First-principles data

cubic AlGaCu (F4̄3m, No. 216) by SevenNet-0 (machine-learned potential) -> lowest optical phonon at the zone centre (negative if imaginary) 179.6 cm⁻¹
tetragonal Ca₄MgO₅ (I4/m, No. 87) by LDA (remark: doubtful) -> mean electron mass 0.61 m_e